First-principles data

MoAl5 in P6322, Sn substituting for Mo (Sn_Mo), 1 in 8
functional: r2SCAN
density of states within about 0.4 eV of the Fermi level: 0.302 states/eV per atom

MoAlSb in I4mm, (100) slab, 6.9 Å film
functional: r2SCAN
mean distance to the nearest neighbour: 2.734 Å
distance between the film's outermost nuclei: 5.403 Å
shortest distance between two atoms: 2.646 Å